Compound, Symmetry, Case, Method, Result
hexagonal TiTaN2, "P63/mmc, #194", -, "r2SCAN, with independent particles", Im(ñ) of the film at 193 nm 1.83; thin-film refractive index (n) at λ = 193 nm 2.49; thickness for OD 3 at 193 nm 56 nm
Cs2SnGe, P-42c, (001) surface, r2SCAN, E_surf 0.20 J m-2
triclinic Mg2B2O5, -, temperature: 300, r2SCAN, "lattice contribution to the thermal conductivity at room temperature, maximized over direction (Boltzmann equation, r2SCAN functional) 13.17 W/mK; isotopically pure average lattice thermal conductivity at room temperature (r2SCAN, BTE) 11.13 W/mK; τ_4ph⁻¹/τ_tot⁻¹ for heat-carrying modes (r2SCAN-BTE, T = 300 K) 9.0 %; phonon mean free path at which the normalized cumulative κ_L reaches 0.5 (BTE with r2SCAN, T = 300 K) 32.7 nm; lattice contribution to the thermal conductivity along a at room temperature (Boltzmann transport, r2SCAN functional) 12.14 W/mK; b-axis κ_l at room temperature obtained by solving the BTE with the r²SCAN functional 10.63 W/mK"
cubic Sc8O7, "P4332, #212", -, r2SCAN, volume 11.8 Å3/atom
Sn4AsP3, R-3, -, HSE06, calculated energy gap 0.67 eV
tetragonal AgZn2GaSe4, "I-42m, #121", carriers: electrons, "full matrix elements in PBEsol, on HSE06's bands", μ_e from full e–ph matrix elements 1000 cm² V⁻¹ s⁻¹
tetragonal ordered AlAs0.5P0.5, "I-42d, #122", -, HSE06+D3, volume 20.9 Å3/atom
Ge4Se, Immm, (100) surface, r2SCAN, E_surf 0.48 J m-2
cubic Tl2Si2O5, "Fm-3m, #225", -, r2SCAN, net magnetic moment μ 0.00 μB per atom
tetragonal BeZnP4, "P41, #76", -, r2SCANh, ΔE_f -0.35 eV atom⁻¹
orthorhombic Li3Ta3OS2F12, "Cmcm, #63", -, r2SCANh, ΔE_f -3.08 eV atom⁻¹
InTaN2, I-42d, -, r2SCAN+rVV10, net magnetic moment μ 0.00 μB per atom